First-principles data

formula; system; functional; remark; result
*IrCl(CO)3 + *O → *IrCl(CO)2 + *CO2 on Ir(111); -; optB88-vdW//rev-vdW-DF2; this method puts whole depositions too far uphill; reaction energy (each species adsorbed separately) 0.14 eV
hydroxylated monoclinic ZrO2(-111), with 4.5 bridging OH per nm², after replacing 0.8 OH per nm² by F; 1.33 nm² surface cell; r²SCAN+rVV10; from a provisional projection; "mean F-Zr ICOHP (added F bonded to 1 Zr) -5.76 eV; mean F-Zr bond order ICOBI (added F bonded to 1 Zr) 0.70"